Compound, System, Functional, Substitutional energy [eV]
L12 TiPt3, "Pb_Ti center, 1 of 8 replaced", DFT-PBEsol, 3.12